Calculated properties

C solute atom at the [001] symmetric tilt Σ5 (310) grain boundary in face-centred cubic Cu, substitutional at a Cu site 1.1 Å from the GB plane, one solute per 0.81 nm² by r2SCAN (remark: this method missed its lab check) -> energy of the segregated solute minus that of the solute on an interstitial site in bulk Cu -0.08 eV